Simulation summary

* Cu3AsS4 (P-43m), Co incorporated on the Cu sublattice, 1 of 12 replaced: PBEsol density of states within about 0.4 eV of the Fermi energy 0.425 states/eV per atom, spin polarisation near the Fermi level -4.01 %, maximum local spin moment 1.296 Bohr magnetons
* SrSn2Ge2 (P-3m1), (10-11) surface, 10.6 Å film: HSE12s+SOC (remark: doubtful) density of states within about 0.2 eV of the Fermi energy 0.350 states/eV per atom
* GaAl4P4As (I-4), neutral Ga vacancy, cell size N_atoms = 40: LDA cell spin magnetic moment 2.922 Bohr magnetons, maximum local spin moment 0.198 Bohr magnetons
* Hf3Ta4C7 (Cm), N incorporated on the C sublattice (site 6 of 7), 1 of 21 replaced: r²SCAN+SOC density of states within about 0.4 eV of the Fermi energy 0.256 states/eV per atom
* Heusler TiCu2Al(110) surface, film 8.4 angstroms in thickness: WC (remark: doubtful: it includes the strain energy of another functional's geometry) surface energy per unit area 1.97 J m⁻²
* GaSi3Sn4Bi4 (Cm): LDA formation energy from the elements 0.31 eV per atom
* Cs3ReO4(100) surface (I-42m), film 16.8 angstroms in thickness: MACE-MPA-0 (machine-learned potential) surface energy per unit area 0.25 J m⁻²
* trirutile Cr2TeO6(001) surface, film 13.7 angstroms in thickness: HSE06 maximum local spin moment 2.609 Bohr magnetons
* Mo3Ir (Pm-3n): PBEsol density of states within about 0.4 eV of the Fermi energy 1.073 states/eV per atom
* Ca2MgSe3(100) surface (Immm), film 6.1 angstroms in thickness: HSE06 mean distance to the closest neighbouring atom 2.789 Å, vertical distance between the film's topmost and bottommost nuclei 4.228 Å, shortest interatomic distance d_min 2.586 Å
* PtSSe, Br incorporated on the Se sublattice in a sheet, 1 of 12 replaced: r²SCAN+SOC (remark: doubtful) E_vac − EF 5.09 eV
* V3Co (Pm-3n), Hf incorporated on the vanadium sublattice, 1 of 24 replaced: HSE06 substitution energy 1.14 eV
* Cd8Se3Te5 (Cm), neutral Te vacancy (site 1 of 3), 32-atom cell: DD-PBE0 calculated largest spacing between adjacent energy levels near the Fermi level 1.478 eV, calculated E_gap (HOMO-LUMO) 1.478 eV
* LaSAt (R-3m), As incorporated on the S sublattice, 1 of 8 replaced: DSH (remark: doubtful) calculated largest spacing between adjacent energy levels near the Fermi level 1.655 eV
* MgBeCd4Zn2Te8 (Cm): r²SCAN harmonic mean of the directional hole effective masses 0.321 m0, ΔE_mix vs. P3m1 MgCd2ZnTe4 and P3m1 BeCd2ZnTe4 -3.480 meV atom⁻¹
* silver tetracyanoborate (P-43m), Ga incorporated on the B sublattice, 1 of 4 replaced: r²SCAN unit-cell edge length a 5.845 Å, average distance from the impurity site to the 4 nearest atoms 1.948 Å, ΔV/V (per-atom volumes) 5.363 %
* La8As4PSe3 (R-3m), neutral As vacancy (site 1 of 2), cell size N_atoms = 32: PBEsol density of states within about 0.4 eV of the Fermi energy 0.491 states/eV per atom
* NbNiSi (P4/nmm): r²SCAN+rVV10 density of states within about 0.2 eV of the Fermi energy 0.772 states/eV per atom
* Ta8Pt (I4/mmm), neutral Pt-on-Ta antisite defect (8-fold site), cell size N_atoms = 27: r²SCAN+SOC density of states within about 0.4 eV of the Fermi energy 0.815 states/eV per atom
* Rb2KAg3C6 (C2/m): HSE06 calculated band-gap energy 3.49 eV
* In2CrAlO6 (R3): AM05 (remark: doubtful: it includes the strain energy of another functional's geometry) formation energy from the elements -1.97 eV per atom
* ZrWGe (Pnma): r²SCAN formation energy from the elements -0.53 eV per atom
* fergusonite lutetium tantalate (C2/c), La incorporated on the Lu sublattice, 1 of 4 replaced: HSE12 calculated largest spacing between adjacent energy levels near the Fermi level 6.167 eV, calculated E_gap (HOMO-LUMO) 6.167 eV
* MgYPdAg (F-43m): r²SCAN+D3(BJ) density of states within about 0.2 eV of the Fermi energy 0.609 states/eV per atom, Fermi velocity averaged over the Fermi surface 6.313 10⁵ m/s